{"compound": "Pb3P2S8", "space_group": "P213", "method": "r2SCAN shifted to the HSE06 gap + SOC", "direct absorption at 589 nm [per μm]": 0.00, "efficiency of an ideal solar cell 0.5 μm thick by direct absorption [%]": 9.9}
{"compound": "CoMg₂Sc₂", "space_group": "I4/mmm", "method": "r2SCAN meta-GGA", "elastic constant (C11) [GPa]": 131, "elastic constant (C12) [GPa]": 18.2, "elastic constant (C13) [GPa]": 40.7, "elastic constant (C33) [GPa]": 79.5, "elastic constant (C44) [GPa]": 60.1, "elastic constant (C66) [GPa]": 29.5}
{"compound": "IrSr₂P", "space_group": "Amm2", "method": "r2SCAN+rVV10", "resistivity times mean free path along worst axis [×10⁻¹⁶ Ω m²]": 158}
{"compound": "MnErSi", "space_group": "Pnma", "method": "r2SCAN meta-GGA", "plasma frequency [eV]": 1.99, "rms Fermi velocity [×10⁵ m/s]": 1.84, "resistivity times mean free path [×10⁻¹⁶ Ω m²]": 24.8, "lowest plasma frequency [eV]": 1.87, "highest plasma frequency [eV]": 2.20, "resistivity times mean free path along best axis [×10⁻¹⁶ Ω m²]": 20.4}
{"compound": "magnesium tetraphosphide", "space_group": "P2₁/c", "method": "r2SCAN meta-GGA", "energy above hull [meV/atom]": 0.0, "cohesive energy [eV/atom]": 3.45, "density [g/cm³]": 2.49, "lab value": "density = 2.56 g/cm³ (CdP4 type, powder, directly measured density)"}
{"compound": "Co₂Fe₅", "space_group": "I4/mmm", "method": "r2SCAN meta-GGA", "resistivity times mean free path along worst axis [×10⁻¹⁶ Ω m²]": 13.4, "spin polarisation of current [%]": 77}
{"compound": "Mo₆SnTe₆", "space_group": "C2/m", "system": "tin-119 Mössbauer spectra", "method": "r2SCAN+rVV10", "isomer shift against CaSnO3 or SnO2 (Sn) [mm/s]": 3.65, "quadrupole splitting (Sn) [mm/s]": 0.75, "field gradient Vzz (Sn) [×10²¹ V/m²]": -8.90, "field gradient's asymmetry (Sn)": 0.24}
{"compound": "Zn₂Pt₅Pd₂", "space_group": "C2/m", "method": "r2SCAN meta-GGA", "plasma frequency [eV]": 3.77, "rms Fermi velocity [×10⁵ m/s]": 3.10, "resistivity times mean free path [×10⁻¹⁶ Ω m²]": 12.1, "lowest plasma frequency [eV]": 3.23, "highest plasma frequency [eV]": 4.07, "resistivity times mean free path along best axis [×10⁻¹⁶ Ω m²]": 10.8}
{"compound": "Ca₂Sr₃P₃", "space_group": "P6₃/mcm", "method": "r2SCAN+rVV10", "field gradient Vzz (Sr) [×10²¹ V/m²]": -6.49, "field gradient's asymmetry (Sr)": 0.76, "quadrupole coupling size (Sr) [MHz]": 47.9, "highest NQR line (Sr) [MHz]": 7.59, "field gradient Vzz (Ca) [×10²¹ V/m²]": 0.33, "field gradient's asymmetry (Ca)": 0.00}
{"compound": "Ni₂LaSi₃", "space_group": "I4/mmm", "method": "r2SCAN meta-GGA", "states at the Fermi level per eV per atom of its element (La 5d)": 0.71, "states at the Fermi level per eV per atom of its element (La 4f)": 0.086, "states at the Fermi level per eV per atom of its element (Ni 3d)": 0.52, "states at the Fermi level per eV per atom of its element (Si 3p)": 0.30}
{"compound": "Cs4PaU3O12", "space_group": "Im-3m", "method": "r2SCAN+U", "mean Bader charge (Cs) [e]": 0.82, "mean Bader charge (Pa) [e]": 2.95, "mean Bader charge (U) [e]": 2.83, "mean Bader charge (O) [e]": -1.23}
{"compound": "Mn₅Nb₄Hf", "space_group": "P4/mmm", "method": "r2SCAN meta-GGA", "interband ε2 (0.5 eV)": 16, "interband ε2 (0.75 eV)": 12, "interband ε2 (1 eV)": 16, "interband ε2 (1.25 eV)": 23, "interband ε2 (1.5 eV)": 32, "interband ε2 (2 eV)": 43}